Crystal, Case, Functional, Result
pair of neutral Os and Ir atoms in vacuum, energetically most favorable electronic state identified, scalar-relativistic r²SCAN, E(next) − E(lowest) for the electron configurations found at R = 1.8 Å 0.05 eV; E(next) − E(lowest) for the electron configurations found at R = 2 Å 0.39 eV
an isolated pair of neutral Ta and Hg atoms, lowest electronic state found, scalar-relativistic r²SCAN, E(next) − E(lowest) for the electron configurations found at R = 0.45 Å 0.08 eV; E(next) − E(lowest) for the electron configurations found at R = 0.6 Å 0.80 eV; E(next) − E(lowest) for the electron configurations found at R = 0.7 Å 0.04 eV; E(next) − E(lowest) for the electron configurations found at R = 0.8 Å 0.12 eV; E(next) − E(lowest) for the electron configurations found at R = 0.9 Å 0.33 eV; E(next) − E(lowest) for the electron configurations found at R = 1 Å 0.66 eV